First-principles data

Ca3NiAl3Si2 [P-62m, hexagonal]
functional: r2SCAN meta-GGA
unscreened plasma frequency: 3.32 eV
√⟨v_F²⟩: 4.85 ×10⁵ m/s
interconnect figure of merit ρλ: 24.4 ×10⁻¹⁶ Ω m²
minimum plasma frequency: 2.72 eV
Drude plasma energy (maximum over directions): 3.58 eV
resistivity–mean free path product along the best axis: 22.5 ×10⁻¹⁶ Ω m²

Ca6AuN [C2/m, monoclinic]
functional: r2SCAN+rVV10
unscreened plasma frequency: 2.58 eV
√⟨v_F²⟩: 3.56 ×10⁵ m/s
interconnect figure of merit ρλ: 27.9 ×10⁻¹⁶ Ω m²
minimum plasma frequency: 2.30 eV
Drude plasma energy (maximum over directions): 2.92 eV
resistivity–mean free path product along the best axis: 21.9 ×10⁻¹⁶ Ω m²

Y4Ge7 [C2221, orthorhombic]
functional: r2SCAN meta-GGA
unscreened plasma frequency: 2.47 eV
√⟨v_F²⟩: 4.15 ×10⁵ m/s
interconnect figure of merit ρλ: 36.3 ×10⁻¹⁶ Ω m²
minimum plasma frequency: 2.36 eV
Drude plasma energy (maximum over directions): 2.62 eV
resistivity–mean free path product along the best axis: 32.8 ×10⁻¹⁶ Ω m²

V2RuRh9 [P4/mmm, tetragonal]
functional: r2SCAN meta-GGA
unscreened plasma frequency: 4.42 eV
√⟨v_F²⟩: 3.54 ×10⁵ m/s
interconnect figure of merit ρλ: 10.3 ×10⁻¹⁶ Ω m²
minimum plasma frequency: 3.40 eV
Drude plasma energy (maximum over directions): 4.85 eV
resistivity–mean free path product along the best axis: 8.77 ×10⁻¹⁶ Ω m²

CaLaZn10 [Pmmm]
functional: r2SCAN meta-GGA
unscreened plasma frequency: 4.75 eV
√⟨v_F²⟩: 6.86 ×10⁵ m/s
interconnect figure of merit ρλ: 16.2 ×10⁻¹⁶ Ω m²
minimum plasma frequency: 3.77 eV
Drude plasma energy (maximum over directions): 5.75 eV
resistivity–mean free path product along the best axis: 12.2 ×10⁻¹⁶ Ω m²

Pu3SnC [Pm-3m, cubic]
functional: r2SCAN meta-GGA
unscreened plasma frequency: 1.29 eV
√⟨v_F²⟩: 1.30 ×10⁵ m/s
interconnect figure of merit ρλ: 48.5 ×10⁻¹⁶ Ω m²
spin polarisation of the current: 16 %

Zr3MoRh2 [P-3m1, trigonal]
functional: r2SCAN meta-GGA
unscreened plasma frequency: 3.55 eV
√⟨v_F²⟩: 3.89 ×10⁵ m/s
interconnect figure of merit ρλ: 17.1 ×10⁻¹⁶ Ω m²
minimum plasma frequency: 3.25 eV
Drude plasma energy (maximum over directions): 3.69 eV
resistivity–mean free path product along the best axis: 15.8 ×10⁻¹⁶ Ω m²

LaMnAgSi2 [I-4m2, tetragonal]
functional: r2SCAN meta-GGA
unscreened plasma frequency: 3.46 eV
√⟨v_F²⟩: 4.73 ×10⁵ m/s
interconnect figure of merit ρλ: 22.3 ×10⁻¹⁶ Ω m²
minimum plasma frequency: 3.40 eV
Drude plasma energy (maximum over directions): 3.56 eV
resistivity–mean free path product along the best axis: 18.1 ×10⁻¹⁶ Ω m²

Zr4PdSn [P4/mcc]
functional: r2SCAN meta-GGA
unscreened plasma frequency: 2.83 eV
√⟨v_F²⟩: 2.56 ×10⁵ m/s
interconnect figure of merit ρλ: 17.8 ×10⁻¹⁶ Ω m²
minimum plasma frequency: 2.21 eV
Drude plasma energy (maximum over directions): 3.76 eV
resistivity–mean free path product along the best axis: 11.5 ×10⁻¹⁶ Ω m²

HfCo2Ga3 [P6/mmm, hexagonal]
functional: r2SCAN meta-GGA
unscreened plasma frequency: 2.39 eV
√⟨v_F²⟩: 3.05 ×10⁵ m/s
interconnect figure of merit ρλ: 31.3 ×10⁻¹⁶ Ω m²
minimum plasma frequency: 1.67 eV
Drude plasma energy (maximum over directions): 3.39 eV
resistivity–mean free path product along the best axis: 18.3 ×10⁻¹⁶ Ω m²

Ho2OsGe2 [C2/m]
functional: r2SCAN meta-GGA
unscreened plasma frequency: 1.83 eV
√⟨v_F²⟩: 2.31 ×10⁵ m/s
interconnect figure of merit ρλ: 39.8 ×10⁻¹⁶ Ω m²
minimum plasma frequency: 1.67 eV
Drude plasma energy (maximum over directions): 1.97 eV
resistivity–mean free path product along the best axis: 36.2 ×10⁻¹⁶ Ω m²

Cu3Zn2Al [Cmmm]
functional: r2SCAN meta-GGA
unscreened plasma frequency: 8.21 eV
√⟨v_F²⟩: 12.6 ×10⁵ m/s
interconnect figure of merit ρλ: 9.56 ×10⁻¹⁶ Ω m²
minimum plasma frequency: 8.01 eV
Drude plasma energy (maximum over directions): 8.59 eV
resistivity–mean free path product along the best axis: 8.82 ×10⁻¹⁶ Ω m²

Ag7Se2S2 [Cm]
functional: r2SCAN meta-GGA
unscreened plasma frequency: 1.80 eV
√⟨v_F²⟩: 2.60 ×10⁵ m/s
interconnect figure of merit ρλ: 43.0 ×10⁻¹⁶ Ω m²
minimum plasma frequency: 1.11 eV
Drude plasma energy (maximum over directions): 2.65 eV
resistivity–mean free path product along the best axis: 22.4 ×10⁻¹⁶ Ω m²

Ti5Ru6Al [Immm, orthorhombic]
functional: r2SCAN meta-GGA
unscreened plasma frequency: 3.70 eV
√⟨v_F²⟩: 5.85 ×10⁵ m/s
interconnect figure of merit ρλ: 22.1 ×10⁻¹⁶ Ω m²
minimum plasma frequency: 3.43 eV
Drude plasma energy (maximum over directions): 4.01 eV
resistivity–mean free path product along the best axis: 18.9 ×10⁻¹⁶ Ω m²

LaCoRhSi2 [I-4m2, tetragonal]
functional: r2SCAN meta-GGA
unscreened plasma frequency: 3.56 eV
√⟨v_F²⟩: 3.94 ×10⁵ m/s
interconnect figure of merit ρλ: 16.1 ×10⁻¹⁶ Ω m²
minimum plasma frequency: 3.28 eV
Drude plasma energy (maximum over directions): 4.05 eV
resistivity–mean free path product along the best axis: 13.0 ×10⁻¹⁶ Ω m²

LaPtGaSi [Cmcm, orthorhombic]
functional: r2SCAN meta-GGA
unscreened plasma frequency: 4.69 eV
√⟨v_F²⟩: 6.59 ×10⁵ m/s
interconnect figure of merit ρλ: 15.5 ×10⁻¹⁶ Ω m²
minimum plasma frequency: 2.55 eV
Drude plasma energy (maximum over directions): 5.71 eV
resistivity–mean free path product along the best axis: 10.7 ×10⁻¹⁶ Ω m²